Calculated properties

Q: What does PBEsol+D3(BJ) give for trigonal InGa2As2Bi (space group P3m1)?
A: The volume is 26.5 Å³ per atom.

Q: What does GGA-PBEsol give for BN (space group F-43m) (-1.5% uniaxial strain along [111])?
A: The energy relative to the unstrained cell is 4.564 meV/atom and the uniaxial stress, positive in tension is -15.43 GPa.

Q: What does RPBE give for cubic HfZr3O8 (space group Pm-3m) (remark: doubtful: it includes the strain energy of another functional's geometry)?
A: The formation energy is -3.21 eV per atom.

Task: estimate the HSEsol result for orthorhombic K2NiAs2 (space group Cmcm).
Answer: calculated smallest direct gap 1.380 eV

Q: What does GGA-PBEsol give for trigonal TaMoN2 (space group P3m1)?
A: The formation energy is -0.92 eV per atom.

Q: What does PET-MAD-S 1.6 (machine-learned potential) give for CABB double perovskite (-0.75% uniaxial strain along [111])?
A: The volume is 36.3 Å³ per atom.

Q: What does PET-OMAD-S (machine-learned potential) give for monoclinic SnSi3C2Ge2 (space group Cm)?
A: The lowest optical phonon at the zone centre (negative if imaginary) is 37.76 cm⁻¹.

Task: estimate the GGA-PBEsol result for tetragonal LiNbSe3 (space group P4mm).
Answer: formation energy -0.61 eV per atom

Q: What does SCAN give for trigonal In3GaN4 (space group P3m1) (-1% biaxial strain in the (0001) plane) (remark: doubtful: so small a gap may close between the k-points)?
A: The calculated band gap is 0.08 eV.

Task: estimate the MACE-MPA-0 (machine-learned potential) result for cubic W3Tc (space group Pm-3n).
Answer: shear modulus (Hill average) 111.0 GPa, Young's modulus (Hill average) 301.5 GPa, elastic constant C11 583.6 GPa, elastic constant C12 239.4 GPa, elastic constant C44 82.15 GPa and Poisson's ratio (Hill average) 0.358

Task: estimate the HSE result for a sheet of HfSSe (+0.8% uniaxial strain along a shortest lattice vector).
Answer: calculated smallest direct gap 1.549 eV

Task: estimate the GGA-PBEsol result for cubic TiTe2 (titanium ditelluride) (space group Fd-3m).
Answer: density 6.393 g/cm³, mean distance to the nearest neighbour 2.748 Å, lattice constant a 10.80 Å and mean distance from the Ti site to its 6 nearest neighbours 2.748 Å
As measured, TiTe2 (hexagonal, P-3m1) has a density of 6.34 g/cm³.